Task: estimate the r2SCAN meta-GGA result for inverse perovskite Ba3PbN (remark: the magnetic order is undecided).
Answer: maximum on-site magnetic moment 0.35 μB, saturation magnetization 0.05 T, spin polarization ratio at the Fermi energy (absolute value) 47 % and energy of the lowest non-ferromagnetic order relative to the ferromagnetic state -1 meV per magnetic atom

Q: What does r2SCAN meta-GGA give for Mn8Sn5 (space group #62) (remark: the magnetic order is undecided)?
A: The maximum on-site magnetic moment is 3.98 μB, the saturation magnetization is 0.01 T, the spin polarization ratio at the Fermi energy (absolute value) is 18 % and the energy of the lowest non-ferromagnetic order relative to the ferromagnetic state is -7 meV per magnetic atom.

Q: What does r2SCAN+U give for Pb2NiF6 (space group #139)?
A: The maximum on-site magnetic moment is 1.72 μB, the saturation magnetization is 0.00 T and the energy of the lowest non-ferromagnetic order relative to the ferromagnetic state is -57 meV per magnetic atom.

Q: What does r2SCAN+U give for CeNi2O4 (space group #129)?
A: The maximum on-site magnetic moment is 1.65 μB, the saturation magnetization is 0.00 T and the energy of the lowest non-ferromagnetic order relative to the ferromagnetic state is -59 meV per magnetic atom.

Task: estimate the r2SCAN meta-GGA result for Gd12Ga6Al10Hf3O48 (space group #148) (remark: the magnetic order is undecided).
Answer: maximum on-site magnetic moment 6.87 μB, saturation magnetization 0.00 T and energy of the lowest non-ferromagnetic order relative to the ferromagnetic state -1 meV per magnetic atom

Q: What does r2SCAN meta-GGA give for Fe2Pd5Au2 (space group #12)?
A: The maximum on-site magnetic moment is 3.41 μB, the saturation magnetization is 0.68 T, the spin polarization ratio at the Fermi energy (absolute value) is 42 % and the energy of the lowest non-ferromagnetic order relative to the ferromagnetic state is 7.2 meV per magnetic atom.

Task: estimate the r2SCAN meta-GGA result for Mn2FeRh4Sn (space group Pmmn).
Answer: maximum on-site magnetic moment 4.00 μB, saturation magnetization 1.40 T, spin polarization ratio at the Fermi energy (absolute value) 100 % and energy of the lowest non-ferromagnetic order relative to the ferromagnetic state 59 meV per magnetic atom

Q: What does r2SCAN+U+rVV10 give for Al4Cr5Se12 (space group #10) (remark: the magnetic order is undecided)?
A: The maximum on-site magnetic moment is 3.61 μB, the saturation magnetization is 0.44 T, the spin polarization ratio at the Fermi energy (absolute value) is 100 % and the energy of the lowest non-ferromagnetic order relative to the ferromagnetic state is 0.0 meV per magnetic atom.